Computed values

Task: estimate the r²SCAN+U result for lanthanum bismuth manganese oxide (LaBiMn2O6) (#9).
Answer: volume 12.1 Å³ per atom